First-principles data

Task: estimate the ωB97M-V/SMD//B3LYP-D4 result for the second intermediate in the aqueous cleavage of the Sn-O bond of Sn(OH)3-OZn(OH)(H2O)2 (a cluster model of an oxide of In, Ga, Zn or Sn, such as IGZO or ITO) by oxalic acid (3 further explicit waters, etchant at 1 mol/L, a path on which the metal first binds the new group; at this point: with the bond whole and a new group other than water on the metal).
Answer: Sn(central)–O(leaving) Wiberg index 0.49, partial charge on the central Sn from IAO population analysis 1.95 e and charge of the departing O atom in the intrinsic atomic orbital basis -0.97 e

Task: estimate the ωB97M-V/SMD//B3LYP-D4 result for the InN cluster model InCl2(H2O)-NHIn(OH)2(H2O) in the intermediate state of its In–N bond-breaking reaction with HF2⁻ in water (3 further explicit waters, etchant at 1 mol/L, a path on which the metal first binds the new group; at this point: with the bond whole and a new group other than water on the metal).
Answer: In(central)–N(leaving) Wiberg index 0.40, partial charge on the central In from IAO population analysis 1.32 e, charge of the departing N atom in the intrinsic atomic orbital basis -1.00 e and Wiberg bond order (WBO) of the new indium–fluorine bond 0.34